Calculated properties

compound; system; theory; remark; molecular E_ads, negative for exothermic adsorption [eV]
OH-terminated amorphous SiO2 (4.1 OH nm⁻²); "MoO2Cl2 adsorbed on a full inhibitor layer of benzotriazole (bound by benzotriazole + OH* → C6H4N3* + H2O; 2.1 per nm²), less one molecule per cell,, 1.45 nm² supercell"; ωB97M-V//r²SCAN+rVV10; "not checked against measurements; a better pose may have been missed; one patch of a glass that a learned potential made; the reference layer relaxed to a lower form; the slab has a lower form"; -0.93